DFT results

| Compound | Symmetry | System | Theory | net spin within the atom's Voronoi cell [electrons] |
|---|---|---|---|---|
| zinc-blende gallium phosphide | F-43m, #216 | gallium vacancy, charge -1, spin 1, about C3v symmetry, nucleus: Ga with 4 P at 2.36 to 2.37 Å, 4.61 Å from the atom with the most spin, mean of 3 alike | PBEsol on HSE06 geometries | 0.000 |